DFT results

amorphous SiO2 with 4.1 OH per nm², HfCl4 adsorbed on a full inhibitor layer of butanoic acid (bound by nPrCOOH + OH* → C4H7O2* + H2O; 3.4 per nm²), less one molecule per cell,, 1.45 nm² cell | r²SCAN+rVV10 (remark: one patch of a glass that a learned potential made; the slab has a lower form) | minimum interatomic distance between Cl of the adsorbed molecule and H of the substrate surface: 2.31 Å | minimum Hf(molecule)–O(inhibitor) distance: 2.20 Å | Δz of the precursor's Hf from the undisturbed layer's top heavy atom, positive above it: -1.6 Å | Bader charge of the adsorbate: -0.06 e